Simulation summary

NbAsTe [Immm]; r²SCAN+rVV10; D_calc: 7.75 g/cm3; energy relative to competing phases: 67 meV atom⁻¹; cohesive energy per atom: 4.65 eV atom⁻¹; total DOS at the Fermi energy: 0.47 per eV per atom
CuNi2O3 [C2]; r²SCAN+U; D_calc: 6.77 g/cm3; energy relative to competing phases: 36 meV atom⁻¹
A15 Nb3Ga [Pm-3n]; r2SCAN; D_calc: 8.41 g/cm3; energy relative to competing phases: 45 meV atom⁻¹; cohesive energy per atom: 5.77 eV atom⁻¹; total DOS at the Fermi energy: 1.55 per eV per atom
ZrReSi [P-62m]; PBE; D_calc: 10.46 g/cm3; energy relative to competing phases: -136 meV atom⁻¹; cohesive energy per atom: 6.97 eV atom⁻¹; total DOS at the Fermi energy: 0.28 per eV per atom
NaBe2(BO3)F2 [C2]; r²SCAN+rVV10; D_calc: 2.51 g/cm3; energy relative to competing phases: 4 meV atom⁻¹; cohesive energy per atom: 5.85 eV atom⁻¹
MnTi2Cl6 [P-31m]; r²SCAN+U+rVV10; D_calc: 2.92 g/cm3; energy relative to competing phases: 1 meV atom⁻¹
Ca3SiI2 [P-3m1]; r²SCAN+rVV10; D_calc: 3.28 g/cm3; energy relative to competing phases: 204 meV atom⁻¹; cohesive energy per atom: 3.41 eV atom⁻¹; total DOS at the Fermi energy: 0.71 per eV per atom
Cs4PbMnSe4 [I-4]; PBE; D_calc: 4.68 g/cm3; energy relative to competing phases: 66 meV atom⁻¹; cohesive energy per atom: 2.88 eV atom⁻¹